DFT results

With DFT-LDA, we obtain for NaLaTi2O6 (No. 25) (at 7.5 GPa) a maximum first-shell bond length around oxygen of 1.988 Å and a volume change of -3.340 %.

With r2SCAN meta-GGA, we obtain for Mg5Zn2O7 (No. 12) (+1.5% uniaxial strain along [010]) a maximum first-shell bond length around oxygen of 2.143 Å and a mean transverse normal strain of -0.404 %.

With GGA-PBE, we obtain for WCrO4 (No. 71) a maximum first-shell bond length around oxygen of 2.070 Å.

Calculations on m-HfO2 (+2% biaxial strain in the (001) plane) with GGA-PBE (remark: doubtful) yield a maximum first-shell bond length around oxygen of 2.303 Å.

With GGA-PBEsol, we obtain for YVO3 (Imma) (-1% uniaxial strain along [010]) a maximum first-shell bond length around oxygen of 2.201 Å and a mean transverse normal strain of 0.260 %.

With GGA-PBEsol, we obtain for BaSrTi2O6 (Pmm2) (+0.5% biaxial strain in the (100) plane) a maximum first-shell bond length around oxygen of 2.018 Å and a strain along the (100) plane normal of -0.327 %.

With GGA-PBE, we obtain for Tl6AsSbO6 (No. 8) (at 2 GPa) a maximum first-shell bond length around oxygen of 1.993 Å and a volume change of -10.59 %.

Calculations on RuNbO4 (Cmmm) with GGA-PBE yield a maximum first-shell bond length around oxygen of 2.046 Å.

With GGA-PBEsol, we obtain for Ge3HfO8 (No. 71) (-1.5% uniaxial strain along [010]) a maximum first-shell bond length around oxygen of 2.038 Å and a mean transverse normal strain of 0.295 %.

Calculations on BaSrZr2O6 (No. 38) (+1.5% biaxial strain in the (010) plane) with GGA-PBE yield a maximum first-shell bond length around oxygen of 2.163 Å and a strain along the (010) plane normal of -0.984 %.

With GGA-PBEsol, we obtain for ZrTi3O8 (C222) (+1.2% biaxial strain in the (100) plane) a maximum first-shell bond length around oxygen of 2.120 Å and a strain along the (100) plane normal of -1.379 %.

With GGA-PBEsol, we obtain for HfZrTi2O8 (C222) (+1% uniaxial strain along [010]) a maximum first-shell bond length around oxygen of 2.170 Å and a mean transverse normal strain of -0.311 %.

With r2SCAN meta-GGA, we obtain for Ta2O5 (No. 65) (+0.8% uniaxial strain along [100]) a maximum first-shell bond length around oxygen of 2.199 Å and a mean transverse normal strain of -0.229 %.

Calculations on CrMo3O12 (No. 6) (+0.5% uniaxial strain along [010]) with rVV10 yield a maximum first-shell bond length around oxygen of 1.951 Å and a mean transverse normal strain of -0.261 %.

Calculations on HfTiO4 (No. 8) (-1% uniaxial strain along [010]) with GGA-PBE yield a maximum first-shell bond length around oxygen of 2.357 Å and a mean transverse normal strain of 0.273 %.

Calculations on In2GeSiO7 (Cm) (+1% biaxial strain in the (010) plane) with GGA-PBEsol yield a maximum first-shell bond length around oxygen of 1.762 Å and a strain along the (010) plane normal of -1.158 %.

With r2SCAN meta-GGA, we obtain for Sr2PdO3 (No. 71) (+2% uniaxial strain along [001]) a maximum first-shell bond length around oxygen of 2.075 Å and a mean transverse normal strain of -0.447 %.

Calculations on liberite (Li2BeSiO4) (+1.5% uniaxial strain along [010]) with GGA-PBEsol yield a maximum first-shell bond length around oxygen of 1.668 Å and a mean transverse normal strain of -0.377 %.

With r2SCAN meta-GGA, we obtain for Al4HfTiO10 (Amm2) (-1.2% biaxial strain in the (001) plane) a maximum first-shell bond length around oxygen of 2.208 Å.

With GGA-PBEsol, we obtain for GeSiO4 (No. 65) (-2% biaxial strain in the (001) plane) a maximum first-shell bond length around oxygen of 1.881 Å and a strain along the (001) plane normal of 1.272 %.

Calculations on Pb2TiSnO6 (Pmm2) (+1.5% biaxial strain in the (010) plane) with GGA-PBE yield a maximum first-shell bond length around oxygen of 2.309 Å and a strain along the (010) plane normal of -1.050 %.

Calculations on Mg3ZnO4 (No. 25) with GGA-PBEsol yield a maximum first-shell bond length around oxygen of 2.116 Å.

Calculations on SnGeSi6O16 (C2) (+1% biaxial strain in the (010) plane) with GGA-PBEsol yield a maximum first-shell bond length around oxygen of 1.768 Å and a strain along the (010) plane normal of -0.128 %.

With GGA-PBEsol, we obtain for LiNbO3 (No. 12) (-0.5% biaxial strain in the (001) plane) a maximum first-shell bond length around oxygen of 2.071 Å and a strain along the (001) plane normal of -0.161 %.

With r2SCAN meta-GGA, we obtain for SnPbZrTiO6 (No. 44) (-1.2% biaxial strain in the (001) plane) a maximum first-shell bond length around oxygen of 2.088 Å and a strain along the (001) plane normal of 3.165 %.

Calculations on WTi3O8 (C222) (-3% biaxial strain in the (010) plane) with GGA-PBEsol yield a maximum first-shell bond length around oxygen of 2.051 Å and a strain along the (010) plane normal of 5.756 %.

With r2SCAN meta-GGA, we obtain for HfZr2TiO8 (No. 35) (-3% biaxial strain in the (001) plane) a maximum first-shell bond length around oxygen of 2.117 Å and a strain along the (001) plane normal of 2.157 %.

Calculations on MnTiO4 (No. 65) (+1.6% biaxial strain in the (100) plane) with DFT-LDA yield a maximum first-shell bond length around oxygen of 2.009 Å and a strain along the (100) plane normal of -0.626 %.

Calculations on Si2N2O (No. 36) (-1% uniaxial strain along [100]) with GGA-PBE yield a maximum first-shell bond length around oxygen of 1.635 Å and a mean transverse normal strain of 0.220 %.

Calculations on SnSO4 (No. 62) with rVV10 yield a maximum first-shell bond length around oxygen of 1.517 Å.

With GGA-PBE, we obtain for BaSrTiSnO6 (No. 47) a maximum first-shell bond length around oxygen of 2.083 Å.

Calculations on HfZrO4 (No. 59) (-0.8% biaxial strain in the (001) plane) with GGA-PBE yield a maximum first-shell bond length around oxygen of 2.069 Å and a strain along the (001) plane normal of 0.354 %.